Simulation summary

We ran r2SCAN meta-GGA on tetragonal SnIn2Te (No. 122) and found that its Λ at κ_cum/κ_L = 0.5 (r2SCAN phonon BTE, 300 K) is 91.0 nm and its r2SCAN BTE 4ph share of heat-carrying phonon scattering at T = 300 K is 19.3 %.